Calculations on orthorhombic Ba2MgTe3 [Pnma] with r²SCAN+rVV10 yield a calculated density of 5.08 g/cc, a signed distance to the hull of all other phases (positive above) of -7 meV per atom and an E_coh per atom of 4.06 eV/atom.

With r²SCAN, we obtain for orthorhombic Y2ZnAl3 [Fmmm] a calculated density of 4.30 g/cc, a signed distance to the hull of all other phases (positive above) of 14 meV per atom, an E_coh per atom of 3.95 eV/atom and a total density of states (TDOS) at E_F of 0.44 per eV per atom.